Calculated properties

[PET-OMAD-S (machine-learned potential)] monoclinic CdLi₂Se₃SiTe (space group Cm, No. 8): ΔE_f = -0.72 eV per atom
[optB88-vdW] monoclinic Hf₇Si₈Zr (space group Cm, No. 8) (remark: doubtful: it includes the strain energy of another functional's geometry): ΔE_f = -0.76 eV per atom
[HSE06] triclinic GeP₃SbSiZn₂ (space group P1, No. 1): ΔE_f = -0.22 eV per atom
[HSE06] orthorhombic Hg₂Se₅Zn₃ (space group Imm2, No. 44): ΔE_f = -0.64 eV per atom
[PBEsol] tetragonal BaIn₂IrPd (space group P4/nmm, No. 129): ΔE_f = -0.39 eV per atom
[PBEsol] Pd2AgSn2 (space group P-3m1): ΔE_f = -0.40 eV per atom
[rVV10] MnCoSe2 (space group P-4m2) (remark: doubtful): ΔE_f = -0.27 eV per atom
[PBEsol] rhombohedral AgCu₃O₈Sc₄ (space group R3̄m, No. 166): ΔE_f = -2.39 eV per atom
[rVV10] monoclinic Bi₂S₃Sb₂Te₃ (space group Pm, No. 6), atomically thin sheet, 1L: ΔE_f = -0.20 eV per atom
[HSE06] trigonal AlMo₂ (space group P3̄m1, No. 164) (remark: doubtful: it includes the strain energy of another functional's geometry): ΔE_f = -0.19 eV per atom
[r2SCAN] orthorhombic Al₅Co₆Nb (space group Cmmm, No. 65) (remark: doubtful: it includes the strain energy of another functional's geometry): ΔE_f = -0.50 eV per atom
[PBEsol] hexagonal AlGaN₂Sc₄ (space group P6̄m2, No. 187): ΔE_f = -1.26 eV per atom
[vdW-DF2] monoclinic AuCu₂NiSn₂ (space group C2/m, No. 12) (remark: doubtful: it includes the strain energy of another functional's geometry): ΔE_f = 0.13 eV per atom
[MACE-MPA-0 (machine-learned potential)] Pd4Se5S3 (space group R3): ΔE_f = -0.23 eV per atom
[r²SCAN+rVV10] monoclinic Hf₂S₈SnZr (space group C2/m, No. 12): ΔE_f = -1.50 eV per atom
[r²SCAN+rVV10] monoclinic C₈GeSiTi₄W₂ (space group Cm, No. 8) (remark: doubtful: it includes the strain energy of another functional's geometry): ΔE_f = -0.03 eV per atom
[vdW-DF2] monoclinic Se₄Sn₂Te₂Zr (space group Cm, No. 8) (remark: doubtful: it includes the strain energy of another functional's geometry): ΔE_f = -0.40 eV per atom
[PBEsol] tetragonal AlSc₅Zn₄ (space group P4/mmm, No. 123): ΔE_f = -0.41 eV per atom
[PBEsol] tetragonal CaCoRuSi₂ (space group I4̄m2, No. 119): ΔE_f = -0.70 eV per atom
[r2SCAN] tetragonal CoFe₂Ir₃Ti₆ (space group I4mm, No. 107): ΔE_f = -0.67 eV per atom
[MACE-MPA-0 (machine-learned potential)] orthorhombic Ir₂Mo (space group Pnma, No. 62): ΔE_f = -0.28 eV per atom
[PET-OMAD-S (machine-learned potential)] monoclinic Ba₂CI₂N₂ (space group C2/m, No. 12): ΔE_f = -1.34 eV per atom
[N12] orthorhombic C₃W₂ (space group Imm2, No. 44): ΔE_f = 0.72 eV per atom
[PET-MAD-S 1.6+D3(BJ) (machine-learned potential)] orthorhombic CGe₂Si₇ (space group Imm2, No. 44): ΔE_f = 0.20 eV per atom